Formula & Symmetry & Case & Functional & Remark & Result \\
\hline
amorphous In-Ga-Zn-O (In:Ga:Zn = 1:3:2) & - & Zn atom (neighbours O at 1.92, 1.94 and 2.05 Å; nearest metal Ga at 2.70 Å; 2.34 Å from the defect) at an O vacancy (charge +1; the missing O was bonded to 1 In, 1 Ga and 1 Zn; nearest metals In at 2.3 Å, Zn at 2.3 Å, Ga at 2.6 Å, Zn at 3.2 Å and Ga at 3.6 Å) & LAK on r2SCAN geometries & not checked against measurements; a learned potential made the glass; it may ionize in a larger cell; the isotropic part lacks core polarization; this form is never the stable one in HSE06 & isotropic ⁶⁷Zn hyperfine coupling 188 MHz; principal ⁶⁷Zn hyperfine value (smallest in size) 181 MHz; principal ⁶⁷Zn hyperfine value (middle in size) 182 MHz; principal ⁶⁷Zn hyperfine value (largest in size) 202 MHz \\
adsorbed O$_{2}$ on unpassivated Ge(100) with a p(2×2) buckled-dimer reconstruction & - & coverage 0.78 × 10¹⁴ cm⁻², molecular state & r2SCAN+rVV10 & at best metastable, as a reacted form is lower in r2SCAN+rVV10 & deformation energy of the surface 0.51 eV; deformation energy of the adsorbate 1.57 eV; interaction energy of the deformed adsorbate and surface -3.76 eV; nonlocal dispersion term of the adsorption energy -0.12 eV; zero-point energy change on adsorption 0.05 eV; highest harmonic wavenumber of the adsorbate 844 cm-1 \\
IGZO (InGaZnO$_{4}$) & P2/m & P$_{O}$, cation-ordered cell, O site with 3 In + 1 Zn neighbours and average bond length 2.12 Å, M = 1 μB at charge +6, M = 0 μB at charge +5 & r2SCAN + one-dimensional multiphonon theory with HSE06 coupling & it has rearranged away from the named sites; one charge is never the lowest (negative U); an unsure charge correction; one charge would lose its carrier to a band; other routes probably dominate; such values missed their lab check badly, and real capture can be far faster & direct multiphonon capture cross-section at 300 K (electron capture at charge +6) 5.7e-20 cm² \\
the Ti adatom on Al/Ti-terminated L10 TiAl(110) & - & ideal cut & RPBE & not checked against measurements; its lowest form is Ti on Al's site plus Al adatom; uses lower magnetic states in which it wasn't relaxed & effective formation energy (against the bulk, stoichiometric crystal at 300 °C) 1.49 eV \\